Computed values

Q: What does GLLB-SC give for CdMg2ZnS3Se (Cm) (+1.2% biaxial strain in the (001) plane)?
A: The hole mass (harmonic mean over directions) is 0.617 m_e.

Q: What does DFT-PBE give for Ag2PdSn intermetallic (Pm)?
A: The energy of formation is -0.11 eV/atom.

Task: estimate the DFT-PBEsol result for iridium nitride (Ir2N) (Fm-3m).
Answer: density of states within about 0.2 eV of the Fermi level 0.636 states/eV per atom, mean Fermi velocity 5.601 10⁵ m/s, Drude plasma energy (mean over directions) 7.032 eV and resistivity times mean free path, ρλ (mean over directions) 6.650 10⁻¹⁶ Ω m²

Q: What does PBE+D3(BJ) give for an ultrathin sheet of PtSeTe?
A: The density of states within about 0.2 eV of the Fermi level is 0.307 states/eV per atom.

Task: estimate the DFT-PBEsol result for an ultrathin sheet of magnesium tin bromide (Mg2SnBr6) (-1.6% biaxial strain in its plane).
Answer: mean distance to the nearest neighbour 2.695 Å, height between the outermost atoms 3.368 Å, shortest distance from Sn to its first shell of neighbours 2.940 Å and longest distance from Sn to its first shell of neighbours 2.940 Å

Q: What does rev-vdW-DF2 give for GST-124 (I-4m2)?
A: The energy of formation is 0.01 eV/atom.
When GeSb2Te4 (phase not stated) is measured, the formation enthalpy is -92 kJ/mol.

Q: What does PBE+D3(BJ) give for ReSSe (P-6m2)?
A: The volume is 17.8 Å³/atom.

Task: estimate the PBE+D4 result for NaInO2 (R-3m) (on the lattice of AgInO2).
Answer: calculated smallest direct gap 1.000 eV
Experiment gives unstrained NaInO2 (R-3m) a band gap of 3.9 eV (powder).